Computed values

formula & system & theory & remark & infrared intensity (per cell, summed over both in-plane directions) [km/mol] \\
\hline
a-SiO2 (4.1 OH/nm²) & band of the symmetric C-H stretch of CH2 bonded to two C (mixed with the symmetric C-H stretch of CH3 bonded to C; one mode per cell) at the reacting site after the step O-H* + O-Si(nPr)Cl2* → (O)2Si(nPr)Cl* + HCl (earlier: Si(nPr)Cl3 binds at O-H and loses Cl as HCl), 1.5 nm² cell & PBEsol & not checked against measurements; one small patch, and a learned potential made the glass; the product may have lower forms; rough, from few k-points & 1.5 \\